formula, space group, method, result
LaInF6, Fm-3m, r2SCAN, avg. Bader vol. (La) 19.7 Å3; avg. Bader vol. (In) 11.2 Å3; avg. Bader vol. (F) 17.9 Å3
Pd(BF4)F, C2/c, r2SCAN+rVV10, avg. Bader vol. (Pd) 16.5 Å3; avg. Bader vol. (B) 1.0 Å3; avg. Bader vol. (F) 13.8 Å3
HfMnAl, Amm2, r2SCAN, avg. Bader vol. (Hf) 16.5 Å3; avg. Bader vol. (Mn) 17.5 Å3; avg. Bader vol. (Al) 15.7 Å3
Y6CSe5, C2/m, r2SCAN, avg. Bader vol. (Y) 15.8 Å3; avg. Bader vol. (C) 22.6 Å3; avg. Bader vol. (Se) 31.4 Å3